Computed values

An O atom (neighbours Ga at 1.94 Å (which has 5 O), Zn at 2.00 Å (5 O), In at 2.10 Å (5 O)) in In-Ga-Zn oxide (amorphous, 2:1:1 metal atomic ratio) (defect-free, melt-quenched sample 1, broadened by 1 eV, energy scale aligned to the experimental peak of ZnO) was studied in r²SCAN with a full core hole (remark: such values missed their lab check; a learned potential made the glass), where its O K-edge onset energy (σ = 0.25 Mb) equals 531.88 eV, its centre of gravity of the oxygen K-edge X-ray absorption spectrum over 528–548 eV equals 538.31 eV, its O K-edge XANES peak energy (peak 1 of 3) equals 534.3 eV, its O K-edge absorption peak energy (2nd of 3 peaks) equals 538.0 eV and its energy of the 3rd of 3 absorption maxima at the oxygen K edge equals 543.2 eV.
An O atom (neighbours Ga at 1.84 Å (which has 4 O), Zn at 1.88 Å (3 O), In at 2.15 Å (5 O); 2.98 Å from the defect) at an O vacancy (charge +2; the missing O was bonded to 1 In, 1 Ga and 1 Zn; nearest metals In at 2.2 Å, Zn at 2.2 Å, Ga at 2.8 Å, Zn at 3.1 Å and In at 3.5 Å) in a-InGaZnO₄ at a low density of 5.24 g/cm³ (broadening = 1 eV, energy calibrated to expt. ZnO peak) was studied in r²SCAN with half a core hole (remark: such values missed their lab check; a learned potential made the glass; includes a lasting rearrangement of the glass), where its O K-edge onset energy (σ = 0.25 Mb) equals 532.05 eV, its centre of gravity of the oxygen K-edge X-ray absorption spectrum over 528–548 eV equals 538.87 eV, its O K-edge XANES peak energy (peak 1 of 3) equals 533.7 eV, its O K-edge absorption peak energy (2nd of 3 peaks) equals 536.6 eV and its energy of the 3rd of 3 absorption maxima at the oxygen K edge equals 543.6 eV.
An O atom (neighbours In at 2.14 Å (which has 6 O), In at 2.19 Å (6 O), In at 2.19 Å (6 O), In at 2.35 Å (6 O)) in amorphous InGaO_x (In/Ga = 3/1) (defect-free, melt-quenched sample 4, broadened by 1 eV, energy scale aligned to the experimental peak of ZnO) was studied in r²SCAN with a full core hole (remark: such values missed their lab check; a learned potential made the glass), where its O K-edge onset energy (σ = 0.25 Mb) equals 531.66 eV, its centre of gravity of the oxygen K-edge X-ray absorption spectrum over 528–548 eV equals 538.08 eV, its O K-edge XANES peak energy (peak 1 of 3) equals 533.5 eV, its O K-edge absorption peak energy (2nd of 3 peaks) equals 536.3 eV and its energy of the 3rd of 3 absorption maxima at the oxygen K edge equals 538.6 eV.
Within LAK with a full core hole on r²SCAN geometries, an O atom (neighbours Zn at 1.96 Å (which has 4 O), In at 2.15 Å (5 O), In at 2.16 Å (6 O), In at 2.25 Å (6 O)) in In-Ga-Zn oxide (amorphous, 2:1:2 metal atomic ratio) (defect-free, melt-quenched sample 4, broadened by 1 eV, energy scale aligned to the experimental peak of ZnO) (remark: such values missed their lab check; a learned potential made the glass) is found to have an O K-edge onset energy (σ = 0.25 Mb) of 531.59 eV, a centre of gravity of the oxygen K-edge X-ray absorption spectrum over 528–548 eV of 538.35 eV, an O K-edge XANES peak energy (peak 1 of 3) of 533.9 eV, an O K-edge absorption peak energy (2nd of 3 peaks) of 538.4 eV and an energy of the 3rd of 3 absorption maxima at the oxygen K edge of 544.7 eV.